Calculations on an In atom (bonded to 4 O at 2.03 to 2.10 Å) in amorphous In-Ga-Zn oxide (In:Ga:Zn = 4:1:1) (defect-free, quenched sample 7) with r²SCAN (remark: such values missed their lab check, which had only other elements; a learned potential made the glass) yield a quadrupole coupling C_Q of ¹¹⁵In of 201 MHz and a field-gradient asymmetry η of 0.64. Calculations on an In atom (bonded to 5 O at 2.08 to 2.15 Å) in amorphous In-Zn-O with In:Zn = 5:1 (pristine, quenched model 4) with r²SCAN (remark: such values missed their lab check, which had only other elements; a learned potential made the glass) yield a quadrupole coupling C_Q of ¹¹⁵In of 198 MHz and a field-gradient asymmetry η of 0.35. With r²SCAN, we obtain for an In atom (bonded to 5 O at 2.08 to 2.26 Å) in amorphous In-Zn-O with In:Zn = 2:1 (pristine, quenched model 4) (remark: such values missed their lab check, which had only other elements; a learned potential made the glass) a quadrupole coupling C_Q of ¹¹⁵In of 163 MHz and a field-gradient asymmetry η of 0.71. With r²SCAN, we obtain for an In atom (bonded to 6 O; 3.28 Å from the defect) at an O vacancy with one H 2.3 Å away (charge -1; as H on metal; the missing O was bonded to 3 In and 1 Ga; the metals nearest to the vacant site are Ga at 1.8 Å, In at 2.1 Å, In at 2.3 Å, In at 2.7 Å and Zn at 3.0 Å) in amorphous In-Ga-Zn oxide (In:Ga:Zn = 3:1:2) (remark: such values missed their lab check, which had only other elements; a learned potential made the glass; the structure isn't a minimum in HSE06; it may ionize in a larger cell; metals trap two of the electrons, and in HSE06 such forms are almost never as stable as charge +1) a quadrupole coupling C_Q of ¹¹⁵In of -256 MHz and a field-gradient asymmetry η of 0.34.